## SnSi7 in Pm, No. 6, -1.5% biaxial strain in the (001) plane
HSE06@PBE results
computed min. direct gap: 0.796 eV